First-principles data

formula  symmetry  system  functional  result  measured
Ta₄SrO₁₁  P6₃22  -1% [1-100] uniaxial strain  HSE06 hybrid DFT  calculated band gap E_g 5.04 eV  -
InNi₂PdSb  P3m1  -  DFT-LDA  E_f -0.27 eV per atom  -
ZnMn₃Ge₂  P6/mmm  -  HSE06 hybrid DFT  total magnetic moment per atom 1.45 μB per atom  -
zinc-blende ZnSe  F-43m  +2.4% shear strain between [110] and [001]  r²SCAN+D3(BJ)  calculated direct band gap 1.723 eV  unstrained ZnSe (F-43m): band gap 2.6 eV (0 K)